Crystal	Space group	System	Functional	Remark	Net spin moment of the cell [μB]	Largest spin moment on one atom [μB]
Pb6SSe3Te2	P3m1	In substituting for Pb (site 6 of 6), 1 in 18	AM05	doubtful: the moment doesn't fit the electron count, so bands are partly filled on this k-mesh	0.540	0.122
tetragonal Ru2LaRbO6	P4/mmm	neutral vacancy on the O sublattice (V_{O}) (site 3 of 3), 30-atom simulation cell	r2SCAN	doubtful	5.852	1.809
MgZn4O5	R-3m	neutral Zn vacancy (site 1 of 2), 40-atom cell	r2SCAN	-	2	0.200
tetragonal Ge2CO2	I-4m2	N on the O site (N_{O}), biaxially strained by -0.5% in the ordered crystal's own (001) plane, 1 out of 10	LDA	-	1	0.867
rhombohedral ZnSiN2 (zinc silicon nitride)	R3m	O on the N site (O_{N}) (next to 3 Si and 1 Zn), sublattice concentration 1/14	r2SCAN	doubtful	0.435	0.014
trigonal GaIn2P3	P3m1	Si on the P site (Si_{P}) (site 5 of 6), doped with 16.7% silicon	HSE06	doubtful	0.010	0.003
rutile titania	P42/mnm	P on the O site (P_{O}), sublattice concentration 1/16	PBE	-	0.998	0.338
tetragonal Al3BN4	P-42m	Be on the Al site (Be_{Al}) (site 2 of 2), doped at 1 in 12, biaxially strained by +2.4% in the (001) plane	PBE+D4	doubtful	0.479	0.059
HfNF	F-43m	Y substituting for Hf, 1 in 16	PBEsol	-	1	0.090
cubic PbCa3F8	Pm-3m	O on the F site (O_{F}), sublattice concentration 1/16	PBEsol+D3(BJ)	-	1	0.446
Al2AsP	P-4m2	neutral Al-on-As antisite, 32-atom cell	LDA	doubtful: the moment doesn't fit the electron count, so bands are partly filled on this k-mesh	1.556	0.543
triclinic Mn3Na2O7	P-1	H on the O site (H_{O}) (site 5 of 7), sublattice concentration 1/14	LDA+U	-	19	3.542
orthorhombic RbBF4 (rubidium tetrafluoroborate)	Cmcm	neutral vacancy on the Rb sublattice (V_{Rb}), 36-atom simulation cell	PBEsol	-	1	0.083
β-silicon nitride	P63/m	Ga on the Si site (Ga_{Si}), sublattice concentration 1/12	PBE+D3	doubtful: the moment doesn't fit the electron count, so bands are partly filled on this k-mesh	0.699	0.100
GaAlO3	R-3	neutral Ga vacancy, 40-atom cell	LDA	-	3	0.415
ZnO	F-43m	N substituting for O, 3.7% N	r2SCAN	-	1	0.305